Computed values

According to PBEsol, NaCl-type cadmium(II) telluride has a DOS near EF (about ±0.2 eV) of 0.446 states/eV per atom, an avg. Fermi velocity vF of 5.669 10⁵ m/s, a modulus of rigidity (Hill average) of 20.85 GPa, a Young's modulus (Voigt–Reuss–Hill average) of 55.69 GPa, a C11 of 100.4 GPa and a C12 of 34.39 GPa. In experiments on CdTe (F-43m), the shear modulus is 14.2 GPa. In experiments on CdTe (cubic, F-43m), the Young's modulus is 36.52 GPa.
According to LDA, tetragonal Ag6InSn (space group P4/mmm, #123) (remark: doubtful) has a DOS near EF (about ±0.2 eV) of 0.347 states/eV per atom.
According to PBEsol, gold (Au) has a DOS near EF (about ±0.2 eV) of 0.284 states/eV per atom and an avg. Fermi velocity vF of 13.40 10⁵ m/s.
According to PBE, rhombohedral Ti3Nb2N5 (space group R-3m, #166) (-3.6% biaxial strain parallel to (10-10), zero out-of-plane strain) has a DOS near EF (about ±0.2 eV) of 0.376 states/eV per atom, a strain energy of 62.68 meV per atom and an average in-plane stress (σxx + σyy)/2 (tensile > 0) of -29.89 GPa.
At the WC level, tetragonal Ta2Co (space group I4/mcm, #140) shows a DOS near EF (about ±0.2 eV) of 0.876 states/eV per atom.
According to PBEsol+SOC, tetragonal YRh2Si2 (space group I4/mmm, #139) (under 6 GPa pressure) has a DOS near EF (about ±0.2 eV) of 0.426 states/eV per atom.
According to PBE, orthorhombic Ni2GaBi (space group Pmn21, #31) (uniaxially strained by +1.5% along [001]) has a DOS near EF (about ±0.2 eV) of 0.614 states/eV per atom, a strain energy of 0.878 meV per atom and a σ_uniaxial (tensile > 0) of 0.946 GPa.
According to revTPSS, Ru3Co (space group Pmm2) (on the lattice of Ru3Rh) has a DOS near EF (about ±0.2 eV) of 1.082 states/eV per atom, an avg. Fermi velocity vF of 3.679 10⁵ m/s, a degree of spin polarisation around EF of -1.57 % and a highest spin moment of any atom of 0.983 μB.
At the PBE+D3(BJ) level, rhombohedral AgLi5AlSn (space group R3m, #160) shows a DOS near EF (about ±0.2 eV) of 0.312 states/eV per atom.
According to PBEsol, tetragonal PtRu2 (space group I4/mmm, #139) has a DOS near EF (about ±0.2 eV) of 0.905 states/eV per atom and an avg. Fermi velocity vF of 5.297 10⁵ m/s.
At the rVV10 level, monoclinic MoIrSe4 (space group P2/m, #10) shows a DOS near EF (about ±0.2 eV) of 0.703 states/eV per atom, a degree of spin polarisation around EF of 35.67 % and a highest spin moment of any atom of 1.054 μB.
According to rSCAN, hexagonal vanadium mononitride (VN) (space group P63/mmc, #194) (biaxial ε∥ = -3%, (0001) plane) has a DOS near EF (about ±0.2 eV) of 0.329 states/eV per atom and an avg. Fermi velocity vF of 3.317 10⁵ m/s.
According to r²SCAN, orthorhombic PtCo5Si3 (space group Amm2, #38) (with the lattice vectors of PtPd5Si3) (remark: doubtful: the cell isn't fully relaxed) has a DOS near EF (about ±0.2 eV) of 0.553 states/eV per atom, a degree of spin polarisation around EF of -41.96 % and a highest spin moment of any atom of 1.699 μB.
According to r²SCAN, hexagonal platinum monosilicide (PtSi) (space group P63mc, #186) has a DOS near EF (about ±0.2 eV) of 0.309 states/eV per atom, an avg. Fermi velocity vF of 9.772 10⁵ m/s and a structural energy difference relative to the Pnma form of 274.4 meV per atom.
At the PBEsol level, trigonal CdCuO2 (space group P3m1, #156) (uniaxially strained by +1.6% along [0001]) (remark: doubtful) shows a DOS near EF (about ±0.2 eV) of 0.643 states/eV per atom and a highest spin moment of any atom of 0.456 μB.
At the r²SCAN level, tetragonal Nb5Te4 (space group I4/m, #87) (with the lattice vectors of Nb5Se4) shows a DOS near EF (about ±0.2 eV) of 0.531 states/eV per atom.